Calculated properties

* (11-20) HgSeTeZn surface (space group R3m), d_slab = 8.6 Å: r2SCAN mean distance to the nearest neighbour 2.547 Å, distance between the film's outermost nuclei 7.583 Å, shortest distance between two atoms 2.425 Å
* (11-20) CdGeN2 surface (space group P3m1), d_slab = 4.9 Å: PBEsol mean distance to the nearest neighbour 1.896 Å, distance between the film's outermost nuclei 3.773 Å, shortest distance between two atoms 1.744 Å
* Ta3CN2 (space group Amm2), (010) surface, 4.5 Å film: PBEsol mean distance to the nearest neighbour 2.006 Å, distance between the film's outermost nuclei 3.541 Å, shortest distance between two atoms 1.984 Å
* (100) Cd5S3Se2 surface (space group I-4m2), d_slab = 8.4 Å: r2SCAN mean distance to the nearest neighbour 2.528 Å, distance between the film's outermost nuclei 6.942 Å, shortest distance between two atoms 2.481 Å
* Hf3CN2 (space group I4/mmm), (110) surface, 4.6 Å film: PBE mean distance to the nearest neighbour 2.214 Å, distance between the film's outermost nuclei 2.450 Å, shortest distance between two atoms 2.180 Å
* (10-10) anti-CdI2-type CTa2 surface, d_slab = 13.4 Å: PBEsol mean distance to the nearest neighbour 2.152 Å, distance between the film's outermost nuclei 12.07 Å, shortest distance between two atoms 2.091 Å
* Pt4SSe7 (space group Pm), sheet, 2 layers: r2SCAN+D3(BJ) mean distance to the nearest neighbour 2.471 Å, height between the outermost atoms 8.070 Å, mean spacing of the layers 5.395 Å
* (100) AsCuSiZr surface (space group P4/nmm), d_slab = 5.5 Å: PBEsol mean distance to the nearest neighbour 2.516 Å, distance between the film's outermost nuclei 3.980 Å, shortest distance between two atoms 2.407 Å
* HfZrN2 (space group P-6m2), (11-20) surface, 7.9 Å film: r2SCAN mean distance to the nearest neighbour 2.156 Å, distance between the film's outermost nuclei 6.328 Å, shortest distance between two atoms 2.063 Å
* (010) P4Sr3 surface (space group Fdd2), d_slab = 4.3 Å: r2SCAN mean distance to the nearest neighbour 2.578 Å, distance between the film's outermost nuclei 2.710 Å, shortest distance between two atoms 2.258 Å
* (10-10) CuPtSn2 surface (space group P-3m1), d_slab = 7.1 Å: LDA mean distance to the nearest neighbour 2.592 Å, distance between the film's outermost nuclei 5.550 Å, shortest distance between two atoms 2.578 Å
* Hf2ZrSe6 (space group C2/m), sheet, 1 layer: PBE+D3(BJ) mean distance to the nearest neighbour 2.675 Å, height between the outermost atoms 3.180 Å, lattice constant a 3.749 Å, lattice constant b 19.41 Å
* (100) BiCuOTe surface (space group P4/nmm), d_slab = 8.0 Å: PBEsol mean distance to the nearest neighbour 2.329 Å, distance between the film's outermost nuclei 6.168 Å, shortest distance between two atoms 2.117 Å
* (010) AsGaIn2P2 surface (space group Cc), d_slab = 18.5 Å: r2SCAN mean distance to the nearest neighbour 2.439 Å, distance between the film's outermost nuclei 17.03 Å, shortest distance between two atoms 2.318 Å
* (11-20) MgS5Zn4 surface (space group R3m), d_slab = 7.6 Å: LDA mean distance to the nearest neighbour 2.260 Å, distance between the film's outermost nuclei 6.282 Å, shortest distance between two atoms 2.224 Å
* (010) Pb5S4Te surface (space group C2/m), d_slab = 4.3 Å: PBE mean distance to the nearest neighbour 2.756 Å, distance between the film's outermost nuclei 2.821 Å, shortest distance between two atoms 2.709 Å
* Hf2CoCuGe2 (space group R3m), (11-20) surface, 4.1 Å film: PBEsol mean distance to the nearest neighbour 2.395 Å, distance between the film's outermost nuclei 2.613 Å, shortest distance between two atoms 2.272 Å
* (100) AlAs3In2 surface (space group I-4m2), d_slab = 8.5 Å: PBE mean distance to the nearest neighbour 2.568 Å, distance between the film's outermost nuclei 7.014 Å, shortest distance between two atoms 2.455 Å
* MnP-type NiSi (space group Pnma), (001) surface, 11.3 Å film: PBE mean distance to the nearest neighbour 2.285 Å, distance between the film's outermost nuclei 9.954 Å, shortest distance between two atoms 2.261 Å
* (010) MgO3Zn2 surface (space group Imm2), d_slab = 14.7 Å: PBE mean distance to the nearest neighbour 1.961 Å, distance between the film's outermost nuclei 12.98 Å, shortest distance between two atoms 1.872 Å
* BaFeCoAs2 (space group I-4m2), (100) surface, 7.8 Å film: PBE (remark: doubtful) mean distance to the nearest neighbour 2.504 Å, distance between the film's outermost nuclei 6.392 Å, shortest distance between two atoms 2.265 Å
* HfS2 (space group P63/mmc), 2D sheet, thickness of 2 layers: rev-vdW-DF2 mean distance to the nearest neighbour 2.562 Å, height between the outermost atoms 9.312 Å, mean spacing of the layers 6.178 Å
* HfZrAs4 (space group Pmn21), (100) surface, 5.5 Å film: LDA mean distance to the nearest neighbour 2.660 Å, distance between the film's outermost nuclei 4.155 Å, shortest distance between two atoms 2.599 Å
* (110) D03 AlFe3 surface, d_slab = 8.0 Å: PBEsol mean distance to the nearest neighbour 2.411 Å, distance between the film's outermost nuclei 6.474 Å, shortest distance between two atoms 2.358 Å